HfZrSn2S4Se4, sheet by PET-MAD-S 1.6 (machine-learned potential) → mixing energy relative to isostructural HfSnS₂Se₂ and ZrSnS₂Se₂ sheets -0.886 meV per atom